Calculations on trigonal Li₂HfCl₆ (#162) with PET-OMAD-S+D3(BJ) (machine-learned potential) yield an average volume per atom of 20.7 Å^3/atom.
Calculations on Zn3SnS4 (P4/mmm) with DFT-HSE06 yield a density of states N(E) averaged over approximately EF ± 0.2 eV of 0.100 states/eV per atom.
With PET-OMAD-S (machine-learned potential), we obtain for tetragonal CuInGa₄Te₈ (#111) a bulk modulus B0 of 33 GPa.
With DFT-r2SCAN, we obtain for tetragonal B₃N₂P (#119) (at 6 GPa) an average volume per atom of 7.5 Å^3/atom.
Calculations on tetragonal Mg₆PtAg (#139) with DFT-HSE06 yield an average volume per atom of 19.4 Å^3/atom.
Calculations on cubic CrAg₃Te₄ (#215) with PBEsol+DMFT yield a calculated band gap of 0.00 eV.
Calculations on cubic Ca₂ZrFeO₆ (#225) with DFT-PBEsol (remark: doubtful; without LO-TO splitting) yield a highest phonon wavenumber at q = 0 (without LO–TO splitting) of 867 cm⁻¹.
With DFT-PBEsol, we obtain for orthorhombic TiMo₂Sn (#40) (remark: doubtful) a room-temperature resistivity of 86.8 uOhm cm.